clean W(110) surface, H2O adsorbed on a full inhibitor layer of octylphosphonic acid (bound by OctPO3H2 → PC8H18O3* + ½ H2; 5.4 per nm²), lateral cell area: 1.48 nm² by r2SCAN+rVV10 -> change in the cell's dipole moment on adsorption (positive if its positive end points outward) -0.02 e Å, change in work function on adsorption 0.02 eV, zero-point correction to the adsorption energy 0.12 eV, harmonic entropy of adsorption (250 °C, 1 bar) -176 J/(mol K)
a-SiO₂ slab with 4.1 surface OH per nm², H2O adsorbed on a full inhibitor layer of CF3COOH (bound by CF3COOH + OH* → C2O2F3* + H2O; 3.4 per nm²), lateral cell area: 1.45 nm² by r2SCAN+rVV10 (remark: one patch of a glass that a learned potential made; the slab has a lower form) -> change in the cell's dipole moment on adsorption (positive if its positive end points outward) 0.02 e Å, zero-point correction to the adsorption energy 0.10 eV, harmonic entropy of adsorption (250 °C, 1 bar) -142 J/(mol K)
TiN(111) surface with a full O monolayer at bulk-continuation N sites, one in three O present as O-H, tetrakis(ethylmethylamido)hafnium adsorbed, lateral cell area: 1.62 nm² by r2SCAN+rVV10 -> change in the cell's dipole moment on adsorption (positive if its positive end points outward) 0.16 e Å, change in work function on adsorption -0.18 eV, zero-point correction to the adsorption energy 0.06 eV
bare Cu(111), bis(cyclopentadienyl)nickel adsorbed, 0.88 nm² cell by r2SCAN+rVV10 -> change in the cell's dipole moment on adsorption (positive if its positive end points outward) 0.62 e Å, change in work function on adsorption -1.27 eV, zero-point correction to the adsorption energy 0.00 eV